Simulation summary

r²SCAN+rVV10 gives the etch step (*Si)(*SiH)2Si(OCH3) + H2O(g) → (*Si)(*SiH)Si(OCH3)(OH) + *SiH2 (H2O breaking the Si-Si chain bond) on (110) surface of silicon with every outermost atom terminated by a single hydrogen atom (lateral cell size: 1.25 nm²) a Δμ$_{⊥}$ per cell (initial surface → TS, outward positive) of 0.00 e Å, a Hirshfeld atomic charge q(O) of the reacting atom at the TS of -0.23 e, a Hirshfeld atomic charge q(H) of the reacting atom at the TS of 0.02 e and a μ$_{⊥}$(products adsorbed) − μ$_{⊥}$(initial surface) per cell, positive toward the vacuum of -0.03 e Å.